Calculated properties

At the r2SCAN-D4//ωB97X-D3(BJ) (ωB97X-V for some structures) level, the gas-phase oxidative addition Ru(PhEt) + NH3 → RuH(PhEt)(NH2) (PhEt: ethylbenzene) (remark: the same calculation in ωB97M-V missed its lab check on activation energies) shows an enthalpy of activation at 298 K (singlet pathway, from separated reactants) of -12.6 kJ/mol.
At the r2SCAN-D4//ωB97X-D3(BJ) level, the gas-phase reaction Al(CH3CH(CH3)O)(CH3)2 + HOSiH2OSiH2OH → Al(OSiH2OSiH2OH)(CH3)2 + CH3CH(CH3)OH (path: proton relay through the neighboring OH; second reactant: a molecular model of a pair of neighbouring silanols; surface modeled: silica) (remark: not checked against measurements; the saddle lies below the separated products; the direct proton transfer may be lower) shows an enthalpy of activation at 298 K (singlet pathway, from separated reactants) of -123.7 kJ/mol.
According to PW6B95-D3(BJ)//ωB97X-D3(BJ), the gas-phase reaction SiCl(CH3)3 + cyclo[OSiH2OSiH2OSiH2] → Si(CH3)3(OSiH2OSiH2OSiH2Cl) (second reactant: a molecular model of a siloxane ring of three Si; surface modeled: silica) (remark: not checked against measurements; part of the path wasn't followed, so the barrier may be higher) has an enthalpy of activation at 298 K (singlet pathway, from separated reactants) of 134.8 kJ/mol.
At the optB88-vdW//PBE0-D3(BJ) level, the gas-phase reaction Ti(N(CH3)2)2Cl2 → Ti(CH3NCH2)Cl2 + HN(CH3)2 (remark: the same calculation in ωB97M-V missed its lab check on main-group barriers; the saddle lies below the separated products) shows a one-step enthalpy of activation, 298 K of 151.6 kJ/mol.